Compound & Space group & Case & Functional & Density of states within about 0.2 eV of the Fermi level [states/eV per atom] \\
\hline
Ti$_{6}$C$_{3}$N$_{2}$ (110) & C2/m, #12 & 13.0 Å thick film & PBEsol & 0.467 \\